Task: estimate the HSE06 result for Ag2CuAl2(11-20) surface (R3m) (8.6-Å-thick slab).
Answer: density of states within about 0.2 eV of the Fermi energy 0.278 states/eV per atom

Task: estimate the rev-vdW-DF2 result for WRhPtNi(100) surface (I-4m2) (9.5-Å-thick slab).
Answer: density of states within about 0.2 eV of the Fermi energy 1.023 states/eV per atom

Task: estimate the PBEsol result for Sr2CuGa(11-20) surface (R3m) (4.3-Å-thick slab).
Answer: density of states within about 0.2 eV of the Fermi energy 0.997 states/eV per atom

Q: What does HISS give for AgCuNiSn (R-3m)?
A: The density of states within about 0.2 eV of the Fermi energy is 0.275 states/eV per atom.

Task: estimate the HISS result for AgCu4Al2 (I4/mmm).
Answer: density of states within about 0.2 eV of the Fermi energy 0.190 states/eV per atom

Task: estimate the r2SCAN+SOC result for Mg2YAu2 (I4/mmm).
Answer: density of states within about 0.2 eV of the Fermi energy 0.500 states/eV per atom

Q: What does MS1 give for the (11-20) surface of SrAuP (P-6m2) (10.6 Å film)?
A: The density of states within about 0.2 eV of the Fermi energy is 0.077 states/eV per atom.

Q: What does r2SCAN give for a (110) film of Ru3Ir2NiAl2 (about 8 Å thick (on the ordered crystal's own axes))?
A: The density of states within about 0.2 eV of the Fermi energy is 0.986 states/eV per atom.

Task: estimate the HSE06 result for a (100) film of AgIn (about 13 Å thick (on the ordered crystal's own axes)).
Answer: density of states within about 0.2 eV of the Fermi energy 0.285 states/eV per atom

Q: What does LDA give for HfNiSi2(100) surface (P4/nmm) (14.6-Å-thick slab)?
A: The density of states within about 0.2 eV of the Fermi energy is 0.574 states/eV per atom.

Task: estimate the PBEsol result for the (110) surface of CoPt2Pd2 (I4/mmm) (5.7 Å film).
Answer: density of states within about 0.2 eV of the Fermi energy 1.469 states/eV per atom, spin polarization near the Fermi level -26.63 % and maximum local spin moment 2.071 μ_B

Task: estimate the HSE12 result for Ru2PtNiAl4(110) surface (P4/mmm) (6.4-Å-thick slab).
Answer: density of states within about 0.2 eV of the Fermi energy 0.288 states/eV per atom